Calculated properties

| crystal | symmetry | theory | result |
|---|---|---|---|
| rhombohedral La3ScO6 | No. 148 | r2SCAN meta-GGA | theoretical minimum direct band gap 4.52 eV |
| orthorhombic PaNF2 | No. 63 | HSE06 hybrid DFT | theoretical band gap Eg 3.75 eV |
| tetragonal LiCa2GdS4 | No. 139 | r2SCAN meta-GGA | max. atomic moment 6.97 Bohr magnetons; saturation magnetization 0.00 T; lowest energy among non-FM spin configurations, referenced to FM -2 meV per magnetic atom |
| cubic cesium tin bromide (CsSnBr3) | No. 204 | HSE06 hybrid DFT | theoretical band gap Eg 0.92 eV |
| rhombohedral Ca2Hg2FeO5 | No. 166 | r²SCAN+U | formation energy from the elements -1.93 eV per atom |
| tetragonal NaCu2F6 | No. 76 | r2SCAN meta-GGA | volume per atom 14.3 Å³ per atom |
| rhombohedral CsAgH2 | No. 167 | r2SCAN meta-GGA | volume per atom 23.7 Å³ per atom |
| trigonal Hf2ZrTe2S4 | No. 164 | r²SCAN+rVV10 | formation energy from the elements -1.52 eV per atom |
| monoclinic KSc2InSe4 | No. 10 | DD-r²SCANH with spin-orbit coupling | DD-r²SCANH direct–fundamental gap difference Eg,dir − Eg 0.17 eV |
| tetragonal V2MnB2 | No. 127 | r2SCAN meta-GGA | formation energy from the elements -0.69 eV per atom |
| Cs2CaBr4 | P4/mmm | r²SCAN+rVV10 | net magnetic moment μ 0.00 μB/atom |
| rhombohedral CsFeO2 | No. 167 | r²SCAN+U | theoretical density 4.93 g/cm3 |